Calculated properties

Crystal & Symmetry & Functional & net spin moment [μB/atom] \\
\hline
Mg5P3I & Pmma & r²SCAN & 0.00 \\